Computed values

LaZr4Se8 (R-3m) / DFT (r2SCAN) / bulk modulus K: 49 GPa